DFT results

CdMnO2Cl (P2_1/m) was studied in r2SCAN+U, where its magnetic moment equals 0.00 Bohr magnetons per atom.
BaNiNpSe3 (Cmcm) was studied in r2SCAN+rVV10, where its magnetic moment equals 0.50 Bohr magnetons per atom.
Ti6NiGa2 (P-62m) was studied in r2SCAN, where its magnetic moment equals 0.00 Bohr magnetons per atom.
Ba2LaPuO6 (P2_1/c) was studied in r2SCAN, where its magnetic moment equals 0.00 Bohr magnetons per atom.